Computed values

We ran PET-OMat-S (machine-learned potential) on cubic Zn2PdHf [No. 216] (remark: without LO-TO splitting) and found that its highest optical phonon frequency at Γ is 173 cm^-1.